DFT results

compound  space group  system  experimental value  theory  result
Cu₂SiTe₃  Cc, #9  -  -  Boltzmann equation in r²SCAN  highest-to-lowest directional ratio of lattice thermal conductivity κl at 300 K obtained by solving the BTE with r2SCAN force constants 1.06; minimum principal component of κph(300 K) from the BTE at the r²SCAN level 6.12 W/(m·K); mean relative phonon linewidth at 300 K (r2SCAN) 1.3 %; orientation-averaged phonon thermal conductivity at 300 K from r²SCAN Boltzmann transport calculations 6.25 W/(m·K)
pyrochlore Lu2V2O7  Fd-3m  -  -  HSE06  computed direct band gap 2.41 eV; mass per unit volume 7.74 g/cc; formation energy with respect to competing phases 41 meV per atom
MnAu₂  I4/mmm, #139  -  -  r2SCAN  computed energy band gap 0.00 eV
Li₂CdSnTe₄  I4̄, #82  -  -  Boltzmann equation in r²SCAN  ratio of coherence conductivity κc to total lattice thermal conductivity κL at 300 K (BTE with the r2SCAN functional) 1.41 %; highest-to-lowest directional ratio of lattice thermal conductivity κl at 300 K obtained by solving the BTE with r2SCAN force constants 1.18; minimum principal component of κph(300 K) from the BTE at the r²SCAN level 2.95 W/(m·K); average phonon broadening relative to mode frequency at 300 K from the BTE with the r2SCAN functional 2.47 %; avg. lattice thermal conductivity (LTC) at 300 K with the r2SCAN meta-GGA 3.1 W/(m·K)
CaCu3Ti4O12  Im-3  (110) surface  -  r2SCAN  γ_surf 1.30 J/m2
Ho₂O₃  C2/m, #12  -  Ho2O3 (C-type, Ia-3): formation enthalpy = -1880.7 kJ/mol, or -3.8984 eV/atom (298 K)  r2SCAN  formation enthalpy -3.92 eV atom⁻¹
Zn2Sn2SbP3  C2  -  -  r2SCAN  volume 24.6 A^3/atom
delafossite LaCuO₂  -  -  -  r²SCAN with independent particles and HSE06's gap  Abbe coefficient 17.3; polarization anisotropy of the absorption onset 0.13 eV; high-frequency dielectric constant ε∞ in the independent-particle approximation 4.16; photovoltaic efficiency limit for an absorber thickness of 500 nm 0.0 %; optical absorption coefficient α at 589 nm 0.00 per μm